{"formula": "orthorhombic PdZnTi4", "sg": "Cmmm, orthorhombic", "xc": "hybrid DFT (HSE06)", "shear modulus (Hill average) [GPa]": 64.53, "Young's modulus (Hill average) [GPa]": 167.3, "Poisson's ratio (Hill average)": 0.296, "longitudinal speed of sound in a polycrystal [km/s]": 5.972, "transverse speed of sound in a polycrystal [km/s]": 3.212, "elastic Debye temperature [K]": 423.1}
{"formula": "trigonal Zr2HfBa3O9", "sg": "P-3m1, trigonal", "xc": "DFT (PBEsol)", "shear modulus (Hill average) [GPa]": 100.5, "Young's modulus (Hill average) [GPa]": 250.8, "elastic constant C11 [GPa]": 294.0, "elastic constant C12 [GPa]": 94.79, "elastic constant C13 [GPa]": 106.8}